Calculated properties

* Sc4C3 (#220): HSE complexity factor of the electrons in HSE06 4.1, electron mass in HSE06, in the lightest direction 0.37 mₑ, electron mass in HSE06, in the heaviest direction 0.37 mₑ, least vertical distance from the electrons' band to the next, near its edge, in HSE06 0.00 eV, assured complexity factor of the electrons in HSE06 4.1, assured density-of-states mass of the electrons in HSE06 0.94 mₑ
* AgZn2AlSe4 (I-42m): HSE complexity factor of the electrons in HSE06 1, electron mass in HSE06, in the lightest direction 0.15 mₑ, electron mass in HSE06, in the heaviest direction 0.16 mₑ, least vertical distance from the electrons' band to the next, near its edge, in HSE06 1.29 eV, assured complexity factor of the electrons in HSE06 1, assured density-of-states mass of the electrons in HSE06 0.15 mₑ
* HfSn2S4 (#12): HSE complexity factor of the electrons in HSE06 5.9, electron mass in HSE06, in the lightest direction 0.21 mₑ, electron mass in HSE06, in the heaviest direction 36.28 mₑ, least vertical distance from the electrons' band to the next, near its edge, in HSE06 0.71 eV, assured complexity factor of the electrons in HSE06 4.9, assured density-of-states mass of the electrons in HSE06 1.58 mₑ
* BeZnC (#216): HSE complexity factor of the electrons in HSE06 3.4, electron mass in HSE06, in the lightest direction 0.34 mₑ, electron mass in HSE06, in the heaviest direction 0.34 mₑ, least vertical distance from the electrons' band to the next, near its edge, in HSE06 2.38 eV, assured complexity factor of the electrons in HSE06 3.4, assured density-of-states mass of the electrons in HSE06 0.76 mₑ
* InGaF6 (#225): HSE complexity factor of the electrons in HSE06 1, electron mass in HSE06, in the lightest direction 0.44 mₑ, electron mass in HSE06, in the heaviest direction 0.44 mₑ, assured complexity factor of the electrons in HSE06 1, assured density-of-states mass of the electrons in HSE06 0.43 mₑ
* chalcopyrite ZnSiP2 (#122): HSE complexity factor of the electrons in HSE06 1.3, electron mass in HSE06, in the lightest direction 0.27 mₑ, electron mass in HSE06, in the heaviest direction 0.90 mₑ, least vertical distance from the electrons' band to the next, near its edge, in HSE06 0.53 eV, assured complexity factor of the electrons in HSE06 1.2, assured density-of-states mass of the electrons in HSE06 0.41 mₑ
* wurtsalt ZnZrN2 (P3m1): HSE complexity factor of the electrons in HSE06 21.2, electron mass in HSE06, in the lightest direction 0.83 mₑ, electron mass in HSE06, in the heaviest direction 6.00 mₑ, least vertical distance from the electrons' band to the next, near its edge, in HSE06 1.65 eV, assured complexity factor of the electrons in HSE06 10.5, assured density-of-states mass of the electrons in HSE06 4.83 mₑ
* chalcopyrite BeSnP2: HSE complexity factor of the electrons in HSE06 3.9, electron mass in HSE06, in the lightest direction 0.24 mₑ, electron mass in HSE06, in the heaviest direction 2.44 mₑ, least vertical distance from the electrons' band to the next, near its edge, in HSE06 0.12 eV, assured complexity factor of the electrons in HSE06 3.9, assured density-of-states mass of the electrons in HSE06 0.87 mₑ